Simulation summary

1. tetragonal Rh5Zn (P4/mmm, tetragonal), under biaxial strain of +2.4% in the (001) plane, other dimensions fixed: HSE06 hybrid DFT density of states within about 0.2 eV of the Fermi level 0.849 states/eV per atom, energy relative to the unstrained cell 25.08 meV/atom, mean in-plane stress, positive in tension 11.55 GPa
2. orthorhombic CuAsTe (Pnma, orthorhombic): HSE06 hybrid DFT density of states within about 0.4 eV of the Fermi level 0.126 states/eV per atom
3. orthorhombic CsK2Br3 (Immm, orthorhombic), at p = 2 GPa: DFT (PBEsol) calculated band gap 4.5 eV
4. 1T-SnSe2, +1.5% strain applied along the [1-100] axis: r2SCAN+D3(BJ) (remark: without LO-TO splitting) top optical phonon 248 cm⁻¹
5. tetragonal NaBaSF (P4/nmm, tetragonal), +1.2% strain applied along the [001] axis: PBEsol+D3(BJ) energy relative to the unstrained cell 0.433 meV/atom, uniaxial stress, positive in tension 0.543 GPa
6. tetragonal YMgPd6 (P4/mmm, tetragonal): PET-MAD-S 1.6 (machine-learned potential) volume 16 Å³ per atom
7. monoclinic ScInCl4Br2 (C2, monoclinic): r2SCAN+D3(BJ) energy of formation -1.9 eV per atom
8. BaLaCuO4 (I4mm): r2SCAN meta-GGA lattice constant a 3.910 Å, lattice constant c 12.84 Å, density 6.835 g/cm³, mean distance to the nearest neighbour 2.160 Å, shortest distance from Cu to its first shell of neighbours 1.958 Å